First-principles data

CaSe<sub>3</sub>Ti (No. 221) by PBEsol => calculated bandgap 0.00 eV
CsBe4As3 (P4/mmm) by HSE06 => calculated bandgap 1.15 eV
Co<sub>3</sub>Rh<sub>2</sub> (No. 139), at 6 GPa by LDA => calculated bandgap 0.00 eV
CrV<sub>4</sub> (No. 166), -3% uniaxial strain along [0001], other dimensions held by BEEF-vdW => calculated bandgap 0.00 eV
Au3Cu (Pm-3m) by LAK => calculated bandgap 0.00 eV [measured: band gap 0 eV (ordered L1_2, metallic, no gap)]
MgPb3Se2Te2 (Cmmm) by CAM-B3LYP => calculated bandgap 2.96 eV
LiCo2SbSe4 (I-42m), -0.5% biaxial strain in the (001) plane by PBEsol => calculated bandgap 0.00 eV
AlCoMn<sub>2</sub> (No. 216), +1.5% biaxial strain in the (110) plane, other dimensions held by HSE06 => calculated bandgap 0.00 eV
Cu3Au-type HfIr<sub>3</sub>, at 2 GPa by WC => calculated bandgap 0.00 eV
Ba3SSe2 (Immm) by TASK => calculated bandgap 3.46 eV
Cu<sub>2</sub>S<sub>4</sub>SiZn (No. 7), -0.5% uniaxial strain along [100] by HSE06 => calculated bandgap 3.13 eV [measured: unstrained Cu2S4SiZn (orthorhombic, wurtzite-derived, Pmn21): band gap 3.04 eV]
PdTe2 (P-3m1), +3% biaxial strain in the (10-10) plane by HSE06 => calculated bandgap 0.00 eV [measured: unstrained PdTe2 (C6, P-3m1): band gap 0 eV (a metal, no gap)]